DFT results

| Compound | Space group | Case | Theory | Remark | Result |
|---|---|---|---|---|---|
| cubic zinc telluride | - | vacancy–hydrogen complex (V_Zn–H_i), charge-state-specific ground-state geometry | DD-r²SCAN | not checked against measurements | (-/0) level relative to the valence band maximum 0.23 eV; dε(0/-1)/dP, referenced to the VBM -13 meV/GPa; pressure dependence of the (0/-1) level depth below EC, d(EC − ET)/dP 118 meV/GPa |
| non-crystalline In-Ga oxide of metal composition In:Ga = 1:1 | - | O atom (neighbours Ga at 1.82 Å (which has 4 O), Ga at 1.86 Å (5 O), In at 2.09 Å (5 O)), defect-free, melt-quenched sample 6, broadened by 1 eV, energy scale aligned to the experimental peak of ZnO | LAK with a full core hole on r²SCAN geometries | such values missed their lab check; a learned potential made the glass | O K-edge absorption threshold (taken at a cross-section of 0.25 Mb) 532.88 eV; centre of gravity of the oxygen K-edge X-ray absorption spectrum over 528–548 eV 538.51 eV; O K-edge XAS peak position (1st of 3 peaks) 536.2 eV; absorption peak position E_peak at the O K edge (peak 2 of 3) 538.5 eV; O K-edge photoabsorption peak location (no. 3 of 3) 544.6 eV |
| tetragonal strontium titanium trioxide | - | technetium-for-titanium substitution (Tc_Ti), charge +2, spin 1/2, about C1 symmetry, nucleus: Tc with 6 O at 1.82 to 1.98 Å, part of the defect and with the most spin | PBEsol on HSE06 geometries | transition-metal guests' couplings missed their lab check; some of the distortion may be the host's own; the orbital term is left out, and may be large | ⁹⁹Tc dipolar hyperfine constant b (A∥ = a + 2b) -113 MHz |
| interstitial Mn in amorphous HfSiO4 | - | total charge 0, sample mean over the set of cells | r²SCAN+rVV10 on r²SCAN geometries | not checked against measurements; a learned potential made the glass; a lower path may be missing | migration energy barrier to a distance of 10 Å, referenced to the lowest site 1.97 eV |
| H transfer from adsorbed CH3CH(CH3)NCHCH to the Ni/Si-terminated NiSi(010) surface (unit cell with b < a < c) to give CH3CH(CH2)NCHCH* and H* | - | - | r²SCAN+rVV10//rev-vdW-DF2 | the same calculation in rev-vdW-DF2 missed its lab check | activation energy (Ea) relative to the adsorbed reactant state 1.00 eV |
| the reaction Ir(CH2CHCHCH2)* + O* → Ir* + CH2CHCH(CH2)O* on Ir(100) | - | - | harmonic transition-state theory on rev-vdW-DF2 | this method missed its lab check on barriers; the saddle is only one stage's, and another may be higher; DFT didn't follow the whole path | log₁₀(k1/s⁻¹), forward step, per site with θ = 1 for each adsorbed reactant, T = 200 °C -6.4; log₁₀(k1/s⁻¹), forward step, per site with θ = 1 for each adsorbed reactant, T = 300 °C -3.2; log₁₀(k1/s⁻¹), forward step, per site with θ = 1 for each adsorbed reactant, T = 400 °C -0.9; base-10 logarithm of the per-site reverse rate constant in s⁻¹ at 300 °C and unit coverages 2.9 |
| nitrogen vacancy with an added fluorine atom near the interface of Si3N4 deposited on the polar faces of GaN | - | a-Si3N4/GaN(0001) Ga-face, interface 1, 1.5 Å into the a-Si3N4 | r2SCAN | one site in one model; the defect moves or rebonds away from this site; not checked against measurements | ΔE(passivation) with F2 molecules as the source or sink of atoms, for εF at midgap in GaN (negative values exothermic) -4.33 eV; ΔEr of passivation by HF releasing 1/2 H2 (ΔEr < 0 exothermic), EF = midgap of GaN -1.51 eV |
| hexagonal pentatitanium trisilicide | P6_3/mcm, hexagonal | Be impurity, chemical potentials bounded by the elemental phases or spontaneous vacancy formation, competing compounds not considered | PBEsol on r²SCAN geometries | the same calculation in r2SCAN missed its lab check; this route is in doubt | Q (V_Ti mechanism, equilibrium, Ti-rich, from the most stable site) 7.23 eV; equilibrium activation energy for diffusion by the Ti vacancy mechanism, relative to its most stable site (Si-rich limit) 4.05 eV |
| BAs (F-43m) with Ge on 3.12% of the B sites (1.1×10²¹ cm⁻³) | - | periodic array of neutral dopants, at the undoped r2SCAN lattice, no spin-orbit coupling | LAK on r²SCAN geometries | not checked against measurements | change in VBM energy due to doping, with the host atom cores as reference -0.031 eV; fraction of spectral weight preserved at the valence band edge 99 %; germanium character of the valence band edge 2.0 %; ΔEC on doping (host-core aligned) -0.117 eV; Bloch character retained by the conduction band edge 97 %; Ge-projected weight of the conduction-band edge 5.1 % |
| Hf(NEtMe)4 adsorbed on bare Si0.5Ge0.5(100), with buckled dimers (p(2×2)) | - | coverage 0.41 per nm², intact | r²SCAN+rVV10 | one random arrangement of the alloy | surface deformation energy 0.87 eV; adsorbate distortion energy 2.86 eV; adsorbate-surface interaction energy E_int at the adsorbed geometry -7.58 eV; non-local dispersion part of the adsorption energy -0.99 eV |
| bare Ru(0001) | - | band of the rock of CH3 bonded to Si (mixed with the rock of CH3 bonded to Ru and Si; one mode per cell) at the reacting site after the step SiHMe3 → SiMe3* + H*, 1.0 nm² cell | r²SCAN+rVV10 | the product may have lower forms | relative contribution of the named vibration to the band 62 % |
| a single Zr adatom at an A step (with a square microfacet) of Rh(111) | - | - | transition-state theory on RPBE with PBEsol's prefactor | the same calculation in r2SCAN+rVV10 missed its lab check on barriers | terrace hopping rate per path at 25 °C 6.6e+07 s⁻¹; terrace hopping rate per path at 100 °C 5.4e+08 s⁻¹; terrace hopping rate per path at 250 °C 5.9e+09 s⁻¹; terrace hopping rate per path at 400 °C 2.2e+10 s⁻¹ |